Simulation summary

CHGNet 0.3.0 (machine-learned potential) gives GeSi7 (Amm2) (-0.5% uniaxial strain along [001]) a lowest optical phonon at the zone centre (negative if imaginary) of 94.28 cm⁻¹.

GGA-PBE gives Al3P2As (P3m1) an electron effective mass of 0.33 m_e.